Calculations on the fluorine–fluorine complex (F_i–F_i) in diamond cubic silicon (charge 0, atom: Si with 4 Si at 2.28 to 2.37 Å and 1 F at 2.55 Å, 2.5 Å from the defect) with r2SCAN ΔSCF (remark: such values missed their lab check; one k-point can split like atoms by about 0.3 eV; the frozen core may make Si's shifts 10 to 20% too large) yield a core-level Si 2p binding-energy shift (relative to the perfect crystal) of -0.31 eV, an initial-state part of the Si 2p shift (relative to the perfect crystal) of -0.31 eV and a final-state (screening) part of the Si 2p shift (relative to the perfect crystal) of 0.00 eV. With r2SCAN ΔSCF on HSE06 geometries, we obtain for a Si atom (bonded to 4 Si at 2.36 to 2.52 Å; 3.5 Å from the defect's centre; 8.5 Å into the Si from the interface) at a Si vacancy (charge 0; 6.7 Å into the Si from the interface) in a stack of SiO2/Si(110) stack (remark: atoms' shifts narrowly missed their lab check; one small model of the interface; the frozen core made Si's shifts 12% too large in test molecules) a core-level Si 2p binding-energy shift (relative to the mean line inside the Si without the defect) of 0.14 eV. Calculations on a Si atom (bonded to 4 C at 1.80 to 1.87 Å; bonded to the added C; 3.5 Å into the 4H-SiC from the interface at the C face (000-1) of 4H-SiC) at interstitial C (charge +1; spin moment 1 μB; 5.3 Å into the 4H-SiC from the interface at the C face (000-1) of 4H-SiC) in a stack of SiO2/4H-SiC stack with (0001) and (000-1) interfaces with HSE06 ΔSCF (remark: atoms' shifts narrowly missed their lab check; one small model of the interface; the mean of any spin-split line; the frozen core made Si's shifts 12% too large in test molecules) yield a core-level Si 2p binding-energy shift (relative to the mean line inside the 4H-SiC without the defect) of 0.50 eV.